formula & system & theory & maximum attractive force on the departing H atom [eV/Å] & vertical rise Δz of H at maximum force [angstrom] & polar ejection angle θ as the H clears the surface [degrees] & parallel kinetic energy E$_∥$ of H on clearing the surface [eV] & slab KE as H clears the surface [eV] & maximum atomic displacement in the slab as the H atom clears the surface [angstrom] \\
\hline
GaN(10$\bar{1}$0) with one F on each top Ga and one H on each top N & recoil ejection of H from the surface, H atom 0.65 Å below the topmost atom, with 1 H-N bond to the surface, 5.469 eV recoil along the outward surface normal, 0.99 nm² cell, 0 K, single trajectory & r2SCAN molecular dynamics & 4.96 & 0.44 & 18 & 0.02 & 0.10 & 0.07 \\
H/Mo(110) at a coverage of 1.2 atoms/nm² & recoil ejection of H from the surface, single trajectory, topmost H bonded to 3 Mo atoms of the slab and given 3.258 eV of kinetic energy along the outward normal, 0.84 nm² supercell, T = 0 K & r2SCAN molecular dynamics & 1.93 & 0.98 & 17 & 0.02 & 0.01 & 0.01 \\